monoclinic Ag₃Cu₄Rh [P2/m, No. 10], (001) biaxial strain, ε∥ = +2.4%, ε⊥ = 0
functional: PET-OMAD-S (machine-learned potential)
strain-induced change in total energy: 15.68 meV atom⁻¹
mean in-plane normal stress in the tension-positive convention: 7.086 GPa

trigonal ordered In₀.₆₂₅Ga₀.₂₅Al₀.₁₂₅N [P3m1, No. 156], shear strain of +3.38% between the [11̄00] and [112̄0] directions
functional: PBEsol
strain-induced change in total energy: 3.246 meV atom⁻¹
shear stress: 2.234 GPa

orthorhombic Co₂NiPt [Amm2, No. 38], -3% equibiaxial strain in (100)
functional: EAM (force field)
strain-induced change in total energy: 24.31 meV atom⁻¹
mean in-plane normal stress in the tension-positive convention: -12.01 GPa

AuAgS4 [P2/c], +3% biaxial strain in the (001) plane
functional: r²SCAN
strain-induced change in total energy: 7.276 meV atom⁻¹
mean in-plane normal stress in the tension-positive convention: 1.836 GPa

trigonal Al₄In₂P₅Sb [P3m1, No. 156], +0.5% equibiaxial strain in (101̄0)
functional: PET-MAD-S 1.6 (machine-learned potential)
strain-induced change in total energy: 0.531 meV atom⁻¹
mean in-plane normal stress in the tension-positive convention: 0.693 GPa

CdSnZn2Te4 [I-4], +0.75% biaxial strain in the (001) plane
functional: PET-MAD-S 1.6 (machine-learned potential)
strain-induced change in total energy: 0.353 meV atom⁻¹
mean in-plane normal stress in the tension-positive convention: 0.226 GPa

4H-germanium, +3% strain along the [0001] axis, no transverse cell relaxation
functional: PBEsol
strain-induced change in total energy: 9.108 meV atom⁻¹
tension-positive uniaxial stress: 4.147 GPa

monoclinic C₂MoN₄RuTa₄ [Cm, No. 8], +0.5% equibiaxial strain in (001)
functional: MACE-MPA-0 (machine-learned potential)
remark: doubtful: it relaxed to a cell whose proportions differ from the given one's by over 8%
strain-induced change in total energy: 0.381 meV atom⁻¹
mean in-plane normal stress in the tension-positive convention: 1.030 GPa